Within transition-state theory on rev-vdW-DF2//r2SCAN+rVV10 (no better than guessing on published processes), the initial uptake of bis(ethylcyclopentadienyl)ruthenium after the inhibitor diethyl sulfide (100 Pa; a layer with a one-molecule gap in each cell wherever it stays) on bare Ru(0001) against SiOCH (modelled by methylated amorphous SiO2 with 2.8 Si-CH3 and 1.4 OH per nm²) (precursor at 10 Pa) (remark: this method missed its lab check on sticking probabilities; first steps on ideal surfaces, not a film's selectivity; one patch of a glass that a learned potential made; the limits are for a further step that takes 1 s or no time; the slab may have a lower form; this approach missed its lab check on selectivity; uptake on Ru(0001) is rough; uptake on SiOCH may be too high) is found to have a lower bound on log10 of the ratio of uptake rates, Ru(0001) to SiOCH, at 150 °C of 17.6 and an upper estimate of log10 of the uptake rate on Ru(0001) relative to SiOCH at 150 °C of 20.6.